Computed values

| Formula | System | Functional | Remark | ¹⁷O QCC (C_Q) [MHz] |
|---|---|---|---|---|
| amorphous InGaZnO4 (cooled at 270 K/ps) | O atom (bonded to 2 In and 1 Zn; 3.73 Å from the defect) at an O vacancy (charge 0; the missing O was bonded to 2 In and 1 Zn; nearest metals Zn at 1.7 Å, In at 1.8 Å, In at 2.3 Å, Ga at 3.2 Å and Ga at 3.2 Å) | LAK on r2SCAN geometries | such values missed their lab check; a learned potential made the glass | 3.23 |